Calculated properties

Q: What does transition-state theory on r2SCAN+rVV10 give for the reaction Si-H + HCl → Si-Cl + H2 of one molecule with one Si-H bond in hydrogenated amorphous silicon carbonitride (SiCN:H) with 39% H (modelled as Si36N22C28H54) (at one 1.5 Å bond picked for a low product, with the attacked Si bonded to 1 H, 1 N and 2 C, and the leaving H to 1 Si) (remark: not checked against measurements; the glass is a bond-switching model; no tunnelling or back reaction)?
A: The log10 of the attempt frequency in s⁻¹ at 25 °C, including the zero-point energy factor is 11.9, the log₁₀ k (k in s⁻¹, from the reactant complex, 400 °C) is 2.3, the log10(r/s⁻¹) for the per-bond rate r at 400 °C and an equilibrium gas pressure of 1 bar is -0.7, the log10 of the attempt frequency in s⁻¹ at 400 °C, including the zero-point energy factor is 11.6, the log₁₀ k (k in s⁻¹, from the reactant complex, 900 °C) is 6.2 and the log10(r/s⁻¹) for the per-bond rate r at 900 °C and an equilibrium gas pressure of 1 bar is 2.3.